Compound  Space group  System  Method  Result
Ga4Ir4Sr3  I-42m  Ge substituting for Ga (GeGa), site fraction 1/12  DFT-r2SCAN  a-axis length 7.747 Å; lattice parameter c 7.747 Å; avg. dopant–NN distance (4 neighbors) 2.492 Å; volume change per atom -0.145 %
TiV2Co9  P4/mmm  -  DFT-r2SCAN  a-axis length 3.497 Å; lattice parameter c 10.49 Å
Fe2PtTa  I-4m2  Au substituting for Fe (AuFe) (site 1 of 2), site fraction 1/18  DFT-PBEsol  a-axis length 3.740 Å; lattice parameter c 7.808 Å; avg. dopant–NN distance (12 neighbors) 2.739 Å; volume change per atom 1.255 %
ordered Ge0.375Si0.625  I-42m  -  DFT-r2SCAN  a-axis length 5.520 Å; lattice parameter c 11.03 Å
HfN6TiZr4  Pm  O substituting for N (ON) (next to 2 Ti and 4 Zr), site fraction 1/12  DFT-r2SCAN  a-axis length 5.550 Å; lattice parameter b 3.204 Å; lattice parameter c 7.835 Å; avg. dopant–NN distance (6 neighbors) 2.341 Å; volume change per atom 0.208 %
SnGe  R3m  -  DFT-r2SCAN  a-axis length 4.335 Å; lattice parameter c 74.57 Å
InAl5P3As3  P3m1  Sn substituting for Al (site 4 of 5), 6.67% Sn  DFT-r2SCAN  a-axis length 3.722 Å; lattice parameter c 18.20 Å; avg. dopant–NN distance (8 neighbors) 2.759 Å; volume change per atom 2.015 %
LiNaTe  P-62m  -  DFT-r2SCAN  a-axis length 7.486 Å; lattice parameter c 4.561 Å